Simulation summary

We ran r2SCAN+U on LiMnF3 (P-3c1) and found that its V/N is 10.5 A^3/atom. We ran HSE06+D3 on silicon mononitride (P6$_{3}$/mmc, #194) and found that its magnetic moment per atom is 0.00 μB per atom. When Ca$_{2}$Mg$_{2}$(CN$_{2}$)N$_{2}$ (R-3m, #166) is calculated with HSE06, the magnetic moment per atom is 0.00 μB per atom. When vanadium antimonate (I4$_{1}$md, #109) (temperature: 300, grain: 50) is calculated with Boltzmann equation in r2SCAN+U, the mean relative phonon linewidth at 300 K (BTE, r2SCAN+U) is 0.69 % and the relative contribution of phonon coherences to the lattice thermal conductivity at 300 K (BTE, r2SCAN+U) is 1.56 %. When ZnB2S4 (I-4) is calculated with r2SCAN+rVV10, the calculated bandgap energy is 3.07 eV. When CuHgF$_{5}$ (C2/c, #15) is calculated with r2SCAN+U, the heat of formation is -1.58 eV/atom. We ran optB86b-vdW on lead(IV) sulfide (P2, #3) and found that its ρ$_{calc}$ is 5.90 g/cm^3 and its formation energy with respect to competing phases is 54 meV/atom. When Ti$_{2}$O$_{2}$N (C2/c, #15) is calculated with r2SCAN, the heat of formation is -2.68 eV/atom. When TcW2TaS8 (Cmcm, No. 63) is calculated with r2SCAN, the calculated Kane parameter E$_{p}$ for the transition across the lowest direct bandgap is 0.14 eV. We ran r2SCAN+rVV10, for the best-conducting or the mean polarisation on Sn3S4 (Pm-3m) (remark: above a zero of ε1 at 1.84 eV that is too damped to count) and found that its lowest plasmon energy for the most conductive or the average polarisation is 17.31 eV. When molybdenum trioxide (I4/m, #87) (temperature: 300) is calculated with Boltzmann equation in r2SCAN+U, the r2SCAN+U BTE lattice thermal conductivity κ$_{lat}$ at 300 K, averaged over x, y and z is 4.74 W/(m K), the smallest principal value of the r2SCAN+U lattice thermal conductivity tensor at 300 K is 2.71 W/(m K), the maximum-to-minimum directional phonon thermal conductivity ratio at 300 K from r²SCAN+U is 3.2, the r2SCAN+U average phonon linewidth-to-frequency ratio at 300 K is 2.0 % and the relative contribution of phonon coherences to the lattice thermal conductivity at 300 K (BTE, r2SCAN+U) is 6.54 %. When ordered Mg$_{2}$Sn$_{0.5}$Ge$_{0.5}$S$_{3}$ (P-3m1, #164) is calculated with HSE06+D3, the magnetic moment per atom is 0.00 μB per atom. When (OF$_{2}$)(PF$_{5}$) (Pm, #6) is calculated with r2SCAN+rVV10, the ρ$_{calc}$ is 2.44 g/cm^3, the formation energy with respect to competing phases is 45 meV/atom and the cohesive energy (E$_{coh}$) is 3.28 eV/atom. We ran r2SCAN on cubic gadolinium pyrogermanate (remark: without LO-TO splitting) and found that its highest Γ-point phonon frequency is 725 cm^-1. When MgHfS$_{3}$ (R3c, #161) is calculated with r2SCAN, the calculated minimum direct band gap is 2.25 eV. We ran r2SCAN on the (111) surface of RhGa6 (C2/c) and found that its surface energy σ is 0.79 J/m².